Simulation summary

Calculations on the (010) surface of PbSn2Te3 (Immm) (15.9 Å film) with SCAN yield an ionization potential of 4.29 eV.
With DFT (PBEsol), we obtain for Hg substituting for Al (15-fold site) in Fe3Al2Si3 (P-1) (1 in 8) a substitution energy of 2.17 eV.